Calculated properties

We ran transition-state theory on HSE06-D3(BJ)//r²SCAN+rVV10 on the reaction O-H* + Hf(NMe2)4 → O-Hf(NMe2)3* + HNMe2 (Hf(NMe2)4 = tetrakis(dimethylamido)hafnium) at a full inhibitor layer of 1,3-dimethylimidazol-2-ylidene (bound by IMe + H* → C5H9N2*; 0.7 per nm²) on OH-terminated amorphous SiO2 (4.1 OH nm⁻²) (cell footprint 1.45 nm², gas pressure set to 10 Pa) (remark: not checked against measurements; from a constrained structure, not a true saddle; one patch of a glass that a learned potential made; the slab has a lower form; with estimated vibrations) and found that its Arrhenius activation energy Ea with the adsorbed state as initial state, T = 250 °C is 0.65 eV, its log10 of the forward rate constant from the adsorbed state (s⁻¹) at 250 °C is 6.8, its log kb (base 10, backward reaction, s⁻¹) at 250 °C is -0.9 and its log10 of the probability of reaction per gas-surface collision at 250 °C is -3.9.